{"compound": "TlCoRhO4", "space_group": "Pmmn", "system": "share: 10", "method": "HSE06 with 10% exact exchange", "band gap calculated using HSE06 with 10% Hartree–Fock exchange [eV]": 0.00}